DFT (PBE) run on cubic Ag2Na (space group Fd-3m), In dopant on a Na site, 1 out of 8 finished: substitution energy = 0.36 eV
DFT (PBEsol) run on monoclinic Al6GaScN8 (space group C2/m) finished: lattice constant a = 9.215 Å, lattice constant b = 4.177 Å, lattice constant c = 8.230 Å
DFT (PBE) run on monoclinic SnTiS4 (space group P2/m), free-standing 2D crystal, 1-layer-thick film (remark: doubtful) finished: work function = 6.29 eV
rSCAN run on NbC, (001) film, about 11 Å thick, with Hf for the outermost Nb finished: density of states within about 0.2 eV of the Fermi level = 0.284 states/eV per atom
DFT (PBE) run on (11-20)-oriented hexagonal Fe2SeTe surface (space group P-6m2), t_film = 4.0 Å finished: net moment = 1.51 μB/atom
DFT (PBEsol) run on monoclinic InAlGaB5N8 (space group Pm) finished: mean distance from Al to its 4 nearest neighbours = 1.825 Å, mean distance from In to its 4 nearest neighbours = 2.022 Å
PBE+D3(BJ) run on Zn2SnSiN4 (space group Pc) finished: hole mass (harmonic mean over directions) = 0.916 m_e
DFT (PBEsol) run on trigonal Nb2HfCN2 (space group P-3m1), neutral Nb on the Hf site, supercell of 24 atoms finished: mean outward shift of the defect site's first shell of neighbours = 0.032 Å, largest shift of a host atom = 0.080 Å
DFT (PBEsol) run on tetragonal HgCdZn2Se4 (space group P-42m) finished: transverse speed of sound in a polycrystal = 1.677 km/s, elastic Debye temperature = 192.4 K
PBE+D4 run on orthorhombic Al3B4N6P (space group Imm2) finished: density of states within about 0.4 eV of the Fermi level = 0.075 states/eV per atom
DFT (PBEsol) run on orthorhombic Ta3Ge4Si2 (space group C222) finished: density of states within about 0.4 eV of the Fermi level = 0.318 states/eV per atom
DFT (PBEsol) run on (001)-oriented tetragonal ruthenium oxide surface (space group P4_2/mnm), t_film = 4.6 Å finished: surface energy = 2.31 J/m2
PET-OMat-S (machine-learned potential) run on Ta2NbSi6 (space group C222), neutral Si-on-Ta antisite, 36-atom cell, from the pure elements finished: defect formation energy = 4.38 eV
r²SCAN+D3(BJ) run on SnBeS2 (space group Cm), sheet, 1 layer (remark: doubtful) finished: electron affinity = 4.24 eV
WC run on Nb3SnSe2S6, sheet finished: calculated band gap = 0.00 eV
DFT (PBEsol) run on Sn3Ge2Pb (space group Imm2) finished: volume = 31.4 Å³/atom